Computed values

At the BEEF-vdW level, hexagonal CrP₂ (No. 187) shows a K0 of 132 GPa.
According to PBEsol, tetragonal PtNi₂Zn (No. 119) has a K0 of 211 GPa.
According to r2SCAN, SnSi5 (Imm2) has a K0 of 85 GPa.
At the PBEsol level, monoclinic Na₃ZnF₆ (No. 12) shows a K0 of 47 GPa.